Pca2_1 Hf0.5Zr0.5O2:Ge with 6.25% Ge on the cation sublattice and 3.12% uncompensated O vacancies on the O sublattice, unstressed, one Hf15Zr15Ge2O62 special quasi-random structure, single-domain, long axis labelled 1, positive 3 along the polarization relative to the fluorite parent phase by r2SCAN+rVV10 (remark: not checked against measurements) => elastic constant C11 317 GPa, elastic constant C22 334 GPa, elastic constant C33 315 GPa, elastic constant C23 91 GPa, elastic constant C13 69 GPa, elastic constant C12 104 GPa
wurtzite GaN with Ti on 12.5% of the cation sites and compensating vacancies on 4.17% of the cation sites, stress-free, one quasi-random Ga40Ti6N48 cell, single domain by LDA (remark: not checked against measurements) => elastic constant C11 316 GPa, elastic constant C12 132 GPa, elastic constant C13 104 GPa, elastic constant C33 319 GPa, elastic constant C44 81 GPa
Al0.75Sc0.25N (wurtzite), La content 16.7% of cation sites, (0001) film, -2% biaxial strain, one Al28Sc12La8N48 SQS, single-domain by LDA (remark: not checked against measurements) => elastic constant C11 214 GPa, elastic constant C12 138 GPa, elastic constant C13 123 GPa, elastic constant C33 243 GPa, elastic constant C44 50 GPa
polar orthorhombic ZrO2 (space group 29) with cation-site Sr at 3.12% and compensating O vacancies on 1.56% of the O sublattice, biaxially strained (-2%) (001) film, one Zr31SrO63 special quasi-random supercell, monodomain state, direction 1 the long axis and direction 3 the polar axis, with P measured from fluorite by r²SCAN (remark: not checked against measurements) => elastic constant C11 410 GPa, elastic constant C22 365 GPa, elastic constant C33 388 GPa, elastic constant C23 137 GPa, elastic constant C13 128 GPa, elastic constant C12 179 GPa
wurtzite Ga0.75Sc0.25N with Y on 4.17% of the cation sites, stress-free, one quasi-random Ga34Sc12Y2N48 cell, single domain by PBEsol (remark: not checked against measurements) => elastic constant C11 273 GPa, elastic constant C12 135 GPa, elastic constant C13 116 GPa, elastic constant C33 232 GPa, elastic constant C44 72 GPa
polar orthorhombic (Pca21) Hf0.5Zr0.5O2 with La on 6.25% of the cation sites, Al on 6.25% of the cation sites and compensating vacancies on 3.12% of the O sites, stress-free, one quasi-random Hf14Zr14La2Al2O62 cell, single domain, axis 1 the long one and 3 along the polarization as counted from fluorite by r²SCAN (remark: not checked against measurements; the polar phase is strongly distorted) => elastic constant C11 276 GPa, elastic constant C22 358 GPa, elastic constant C33 360 GPa, elastic constant C23 124 GPa, elastic constant C13 92 GPa, elastic constant C12 112 GPa
polar orthorhombic (Pca21) HfO2 with Si on 6.25% of the cation sites and Ce on 6.25% of the cation sites, stress-free, one quasi-random Hf28Si2Ce2O64 cell, single domain, axis 1 the long one and 3 along the polarization as counted from fluorite by r2SCAN+rVV10 (remark: not checked against measurements) => elastic constant C11 301 GPa, elastic constant C22 350 GPa, elastic constant C33 356 GPa, elastic constant C23 115 GPa, elastic constant C13 96 GPa, elastic constant C12 115 GPa
wurtzite GaN with Zn on 8.33% of the cation sites and Hf on 8.33% of the cation sites, (0001) film at 0% biaxial strain, one quasi-random Ga40Zn4Hf4N48 cell, single domain by r²SCAN (remark: not checked against measurements) => elastic constant C11 327 GPa, elastic constant C12 134 GPa, elastic constant C13 105 GPa, elastic constant C33 333 GPa, elastic constant C44 86 GPa